| crystal | system | theory | remark | binding energy of the Pt 4f7/2 photoemission line (zero at the Fermi level, calibrated using one measured line) [eV] | binding energy offset of the platinum 4f7/2 photoemission peak from the substrate's own peak [eV] |
|---|---|---|---|---|---|
| uncovered (111) face of platinum | surface Pt atom (bonded to 9 Pt, and to Cl and Ti of the adsorbate; 0.1 Å above the adsorbate-free surface's top heavy atom; one of 2 alike) beside the adsorbed product of the step TiCl4 → TiCl3* + Cl*, coverage = 0.94/nm2 | RPBE ΔSCF on r2SCAN+rVV10 geometries | its lab check passed, but had no case like this; the program warned about the relaxation's electronic state; the product may have lower forms | 70.84 | -0.22 |